Calculated properties

## the gas-phase oxidative addition Ir(hfac)(CO)2 + HI → IrH(hfac)I(CO)2, hfac: hexafluoroacetylacetonate
PBE0-D3(BJ)//ωB97X-D3(BJ) results
remark: the same calculation in ωB97M-V missed its lab check on activation energies
enthalpy of activation at 298 K (singlet pathway, from separated reactants): 17.6 kJ/mol